Rh (at 15 GPa) was studied in DFT-PBEsol, where its a-axis length equals 3.727 Å, its calculated density equals 13.21 g/cc, its nearest-neighbor distance averaged over all atoms equals 2.635 Å, its shortest Rh–neighbor distance in the first coordination shell equals 2.635 Å, its largest Rh–ligand distance in the first coordination shell equals 2.635 Å and its ΔV/V equals -4.401 %. When Rh (Fm-3m) at ambient pressure is measured, the density is 12.44 g/cm³ (298 K). When Rh (fcc, Fm-3m) at ambient pressure is measured, a = 3.804 Å.

Within DFT-PBEsol, B2AsSb (P-4m2) (+1.2% biaxial strain in the (001) plane) is found to have an a-axis length of 3.574 Å, a lattice parameter c of 4.982 Å, a calculated density of 5.697 g/cc, a nearest-neighbor distance averaged over all atoms of 2.151 Å, a shortest B–neighbor distance in the first coordination shell of 2.122 Å and a largest B–ligand distance in the first coordination shell of 2.237 Å.

Within rev-vdW-DF2, BN (Fmm2) is found to have an a-axis length of 2.514 Å, a b-axis lattice constant of 6.597 Å, a lattice parameter c of 4.348 Å, a calculated density of 2.286 g/cc and a nearest-neighbor distance averaged over all atoms of 1.450 Å. In the lab, BN (phase not stated) shows a density of 2.3 g/cm³ (ceramic, 298 K).

CV2 (P-3m1) was studied in DFT-PBEsol, where its a-axis length equals 2.859 Å, its lattice parameter c equals 4.479 Å, its calculated density equals 5.963 g/cc and its nearest-neighbor distance averaged over all atoms equals 2.004 Å. Experiment gives it a = 2.906, c = 4.597 Å (Mo2C type, pseudohexagonal) and a density of 5.75 g/cm³ (Mo2C type, x-ray).

AlN (at 5 GPa) was studied in DFT-PBEsol, where its a-axis length equals 3.091 Å, its lattice parameter c equals 4.939 Å, its calculated density equals 3.331 g/cc, its nearest-neighbor distance averaged over all atoms equals 1.877 Å, its shortest Al–neighbor distance in the first coordination shell equals 1.877 Å and its largest Al–ligand distance in the first coordination shell equals 1.889 Å. In experiments on AlN (P63mc) at ambient pressure, a = 3.112, c = 4.982 Å (300 K). In experiments on AlN (hexagonal, P63mc) at ambient pressure, the density is 3.26 g/cm³ (theoretical).

hexagonal diamond Si was studied in DFT (r2SCAN), where its a-axis length equals 3.830 Å, its lattice parameter c equals 6.335 Å, its calculated density equals 2.318 g/cc, its nearest-neighbor distance averaged over all atoms equals 2.351 Å, its shortest Si–neighbor distance in the first coordination shell equals 2.351 Å and its largest Si–ligand distance in the first coordination shell equals 2.369 Å. Experimentally, it has a = 3.8, c = 6.28 Å (δ, hP4, metastable, decompressed from β-Si). Experimentally, Si (Fd-3m) has a density of 2329 kg/m³, or 2.329 g/cm³ (293 K).

Within DFT-PBEsol, rocksalt RbF (Fm-3m) (at 2 GPa) is found to have an a-axis length of 5.496 Å, a calculated density of 4.179 g/cc, a nearest-neighbor distance averaged over all atoms of 2.748 Å, a shortest F–neighbor distance in the first coordination shell of 2.748 Å, a largest F–ligand distance in the first coordination shell of 2.748 Å and a ΔV/V of -5.920 %. Experiment gives RbF (cF8, Fm-3m) at ambient pressure a = 5.64 Å. Experiment gives RbF (halite type, Fm-3m) at ambient pressure a density of 3.86 g/cm³.

alpha-Sn was studied in DFT-PBEsol, where its a-axis length equals 6.529 Å, its calculated density equals 5.667 g/cc, its nearest-neighbor distance averaged over all atoms equals 2.827 Å, its shortest Sn–neighbor distance in the first coordination shell equals 2.827 Å and its largest Sn–ligand distance in the first coordination shell equals 2.827 Å. In the lab, it shows a = 6.49 Å (α (grey, cubic)) and a density of 5810 kg/m³, or 5.81 g/cm³ (alpha).